{"formula": "BiO₆Sr₂Ta", "sg": "#148", "xc": "SevenNet-0 (machine-learned potential)", "single-crystal elastic constant C44 [GPa]": 41.10, "maximum phonon frequency at Γ (simulation cell) [cm-1]": 727.5, "νH": 0.342, "longitudinal wave velocity of the polycrystalline aggregate [km/s]": 5.122, "transverse sound velocity vt of the polycrystalline aggregate [km/s]": 2.509, "Debye temperature from elastic constants [K]": 338.4}
{"formula": "Al₂C₄Ti₃W₃", "sg": "#164", "xc": "PET-MAD-S 1.6 (machine-learned potential)", "single-crystal elastic constant C44 [GPa]": 146.6, "νH": 0.225, "longitudinal wave velocity of the polycrystalline aggregate [km/s]": 6.370, "transverse sound velocity vt of the polycrystalline aggregate [km/s]": 3.793, "Debye temperature from elastic constants [K]": 537.9}
{"formula": "Cs₂O₈S₂Sn", "sg": "#166", "xc": "MACE-MPA-0 (machine-learned potential)", "single-crystal elastic constant C44 [GPa]": 9.04, "νH": 0.331, "longitudinal wave velocity of the polycrystalline aggregate [km/s]": 2.998, "transverse sound velocity vt of the polycrystalline aggregate [km/s]": 1.507, "Debye temperature from elastic constants [K]": 193.9}
{"formula": "Al₄Co₃Cu", "sg": "#123", "xc": "SevenNet-0 (machine-learned potential)", "single-crystal elastic constant C44 [GPa]": 64.39, "νH": 0.355, "longitudinal wave velocity of the polycrystalline aggregate [km/s]": 6.041, "transverse sound velocity vt of the polycrystalline aggregate [km/s]": 2.862, "Debye temperature from elastic constants [K]": 417.0}
{"formula": "CdP₂Pb", "sg": "#122", "xc": "PET-OMAD-S (machine-learned potential)", "single-crystal elastic constant C44 [GPa]": 32.75, "νH": 0.311, "longitudinal wave velocity of the polycrystalline aggregate [km/s]": 3.803, "transverse sound velocity vt of the polycrystalline aggregate [km/s]": 1.990, "Debye temperature from elastic constants [K]": 222.3}
{"formula": "Ge₂N₈PbSi₃", "sg": "#166", "xc": "PET-OMat-S+D3(BJ) (machine-learned potential)", "single-crystal elastic constant C44 [GPa]": 149.4, "νH": 0.194, "longitudinal wave velocity of the polycrystalline aggregate [km/s]": 8.085, "transverse sound velocity vt of the polycrystalline aggregate [km/s]": 4.983, "Debye temperature from elastic constants [K]": 760.0}
{"formula": "Bi₂Hf₃P₂Ti", "sg": "#156", "xc": "SevenNet-l3i5 (machine-learned potential)", "single-crystal elastic constant C44 [GPa]": 66.38, "νH": 0.310, "longitudinal wave velocity of the polycrystalline aggregate [km/s]": 3.921, "transverse sound velocity vt of the polycrystalline aggregate [km/s]": 2.058, "Debye temperature from elastic constants [K]": 247.9}
{"formula": "Ag₂Co₃Ru₃", "sg": "#156", "xc": "PET-OMat-S (machine-learned potential)", "remark": "not the ground state", "single-crystal elastic constant C44 [GPa]": 43.70, "νH": 0.321, "longitudinal wave velocity of the polycrystalline aggregate [km/s]": 5.076, "transverse sound velocity vt of the polycrystalline aggregate [km/s]": 2.606, "Debye temperature from elastic constants [K]": 363.0}
{"formula": "Al₃InP₃Sb", "sg": "#156", "xc": "MACE-MPA-0 (machine-learned potential)", "single-crystal elastic constant C44 [GPa]": 30.24, "νH": 0.307, "Vickers hardness predicted by an empirical model [GPa]": 4.893, "longitudinal wave velocity of the polycrystalline aggregate [km/s]": 5.758, "transverse sound velocity vt of the polycrystalline aggregate [km/s]": 3.038, "Debye temperature from elastic constants [K]": 349.3}
{"formula": "GePTe3", "sg": "R-3", "xc": "rVV10", "single-crystal elastic constant C44 [GPa]": 8.76, "νH": 0.254}
{"formula": "Mo2RuAg", "sg": "P4mm", "xc": "GGA-PBEsol", "single-crystal elastic constant C44 [GPa]": 79.73, "intraband plasma frequency ωp (isotropic average) [eV]": 3.727, "intraband plasma frequency ωp (E ∥ ab) [eV]": 3.945, "Drude plasma energy ħω_p along the c axis [eV]": 3.247, "direction-averaged resistivity scaling figure of merit (ρ0λ) [10⁻¹⁶ Ω m²]": 12.00, "basal-plane ρλ [10⁻¹⁶ Ω m²]": 10.52}
{"formula": "MgN₂Rh₂Zn", "sg": "#123", "xc": "PET-OMAD-S (machine-learned potential)", "single-crystal elastic constant C44 [GPa]": 62.19, "νH": 0.301, "longitudinal wave velocity of the polycrystalline aggregate [km/s]": 6.113, "transverse sound velocity vt of the polycrystalline aggregate [km/s]": 3.261, "Debye temperature from elastic constants [K]": 478.2}
{"formula": "As₂S₂Se", "sg": "#166", "xc": "PET-MAD-S 1.6+D3(BJ) (machine-learned potential)", "single-crystal elastic constant C44 [GPa]": 19.66, "νH": 0.272}
{"formula": "Na2SiSO6", "sg": "R3", "xc": "SevenNet-0 (machine-learned potential)", "single-crystal elastic constant C44 [GPa]": 36.37, "νH": 0.277, "longitudinal wave velocity of the polycrystalline aggregate [km/s]": 7.533, "transverse sound velocity vt of the polycrystalline aggregate [km/s]": 4.184, "Debye temperature from elastic constants [K]": 643.1}
{"formula": "ordered Ba₀.₅Ca₁.₅Zn", "sg": "#99", "xc": "r²SCAN", "single-crystal elastic constant C44 [GPa]": 12.63, "νH": 0.233, "longitudinal wave velocity of the polycrystalline aggregate [km/s]": 3.602, "transverse sound velocity vt of the polycrystalline aggregate [km/s]": 2.125, "Debye temperature from elastic constants [K]": 218.5}
{"formula": "As₂Ga₂In₅P₅", "sg": "#160", "xc": "PET-MAD-S 1.6 (machine-learned potential)", "single-crystal elastic constant C44 [GPa]": 28.72, "νH": 0.284, "Vickers hardness predicted by an empirical model [GPa]": 4.896, "longitudinal wave velocity of the polycrystalline aggregate [km/s]": 4.708, "transverse sound velocity vt of the polycrystalline aggregate [km/s]": 2.585, "Debye temperature from elastic constants [K]": 293.8}
{"formula": "SiTaZn₂", "sg": "#123", "xc": "PET-OMat-S (machine-learned potential)", "single-crystal elastic constant C44 [GPa]": 59.96, "νH": 0.334, "longitudinal wave velocity of the polycrystalline aggregate [km/s]": 4.574, "transverse sound velocity vt of the polycrystalline aggregate [km/s]": 2.285, "Debye temperature from elastic constants [K]": 309.7}
{"formula": "CuAl2Si", "sg": "P63/mmc", "xc": "SevenNet-l3i5 (machine-learned potential)", "remark": "doubtful: it relaxed to a cell whose proportions differ from the given one's by over 8%", "single-crystal elastic constant C44 [GPa]": 7.51, "νH": 0.446, "longitudinal wave velocity of the polycrystalline aggregate [km/s]": 4.485, "transverse sound velocity vt of the polycrystalline aggregate [km/s]": 1.401, "Debye temperature from elastic constants [K]": 189.2}
{"formula": "Cr₇Nb", "sg": "#139", "xc": "PET-OMat-S (machine-learned potential)", "single-crystal elastic constant C44 [GPa]": 74.71, "νH": 0.304, "longitudinal wave velocity of the polycrystalline aggregate [km/s]": 6.594, "transverse sound velocity vt of the polycrystalline aggregate [km/s]": 3.498, "Debye temperature from elastic constants [K]": 502.4}
{"formula": "GaNiP", "sg": "#216", "xc": "SOGGA11", "single-crystal elastic constant C44 [GPa]": 24.84, "νH": 0.422, "longitudinal wave velocity of the polycrystalline aggregate [km/s]": 4.762, "transverse sound velocity vt of the polycrystalline aggregate [km/s]": 1.753, "Debye temperature from elastic constants [K]": 240.3}
{"formula": "Sc7InN8", "sg": "I4/mmm", "xc": "SevenNet-l3i5+D3(BJ) (machine-learned potential)", "single-crystal elastic constant C44 [GPa]": 133.1, "νH": 0.234, "longitudinal wave velocity of the polycrystalline aggregate [km/s]": 8.879, "transverse sound velocity vt of the polycrystalline aggregate [km/s]": 5.229, "Debye temperature from elastic constants [K]": 766.0}
{"formula": "Ir₅Ni", "sg": "#187", "xc": "PET-OMat-S (machine-learned potential)", "single-crystal elastic constant C44 [GPa]": 76.07, "νH": 0.330, "longitudinal wave velocity of the polycrystalline aggregate [km/s]": 4.832, "transverse sound velocity vt of the polycrystalline aggregate [km/s]": 2.434, "Debye temperature from elastic constants [K]": 336.8}
{"formula": "AlCuRh₂", "sg": "#123", "xc": "MACE-MPA-0 (machine-learned potential)", "single-crystal elastic constant C44 [GPa]": 124.3, "νH": 0.294, "longitudinal wave velocity of the polycrystalline aggregate [km/s]": 5.791, "transverse sound velocity vt of the polycrystalline aggregate [km/s]": 3.130, "Debye temperature from elastic constants [K]": 438.3}
{"formula": "NbZn2", "sg": "P6/mmm", "xc": "MACE-MPA-0 (machine-learned potential)", "single-crystal elastic constant C44 [GPa]": 82.20, "νH": 0.276, "longitudinal wave velocity of the polycrystalline aggregate [km/s]": 5.325, "transverse sound velocity vt of the polycrystalline aggregate [km/s]": 2.963, "Debye temperature from elastic constants [K]": 396.1}